Calculated properties

Ir3Rh (#123) by optB86b-vdW -> density of states within about 0.4 eV of the Fermi level 1.045 states/eV per atom
BiSbS3 (C2/m), sheet, 2 layers by PET-MAD-S 1.6+D3(BJ) (machine-learned potential) -> cleavage energy 0.28 J/m2
Li2TlAlSe4 (I-4), neutral Tl vacancy, 40-atom cell by HSE -> computed widest gap near the Fermi level 1.133 eV, computed gap between filled and empty levels 0.997 eV, net spin moment of the cell 1 μB, largest spin moment on one atom 0.278 μB
Sr4Cu4Bi3Sb (#44) by PET-OMat-S (machine-learned potential) -> volume 27.8 Å³/atom
V7Pt (#229) by HSE -> density of states within about 0.4 eV of the Fermi level 0.767 states/eV per atom
(1 0 0) Sc4CP2 surface (#55), film 12.9 angstroms in thickness by HSE -> work function 3.70 eV
Mg3HfTiMnN6 (#5) by HSE -> hole mass (harmonic mean over directions) 0.524 m_e, largest spin moment on one atom 3.157 μB
(11-20) Y2Cu6Al surface (#164), film 10.7 angstroms in thickness by GGA-PBEsol -> density of states within about 0.2 eV of the Fermi level 0.608 states/eV per atom
Sr2CoReO6 (P21/c), neutral Co-on-Sr antisite, 40-atom cell, from the pure elements by GGA-PBEsol (remark: not the ground state) -> formation energy 6.45 eV
Pb6S4SeTe (Cm), neutral S vacancy (site 2 of 4), 36-atom cell by HSE -> computed widest gap near the Fermi level 0.999 eV, computed gap between filled and empty levels 0.999 eV
Au2Cu2Sn (#127) by GGA-PBEsol -> density of states within about 0.2 eV of the Fermi level 0.238 states/eV per atom
TiNi8 (#139) by SevenNet-0 (machine-learned potential) -> shear modulus (Hill average) 74.92 GPa, Young's modulus (Hill average) 200.0 GPa, elastic constant C11 326.1 GPa, elastic constant C12 103.5 GPa, elastic constant C13 171.1 GPa, elastic constant C33 270.4 GPa